Fe4O5 (Cmcm) by B3LYP -> formation energy -1.63 eV per atom